{"formula": "rhombohedral C3 Ga2 Ti4", "sg": "R-3m, No. 166", "case": "species: Fe", "xc": "r²SCAN", "energy released on reaction with solid Fe [eV per Fe atom]": 0.34, "first-step iron uptake by weight of starting material [%]": 6.8}